Calculations on CaCO3 (space group Pnma) (ε_biax = +2.4% in the (001) plane, all other strains zero) with GGA-PBE yield a theoretical lowest direct bandgap of 4.754 eV.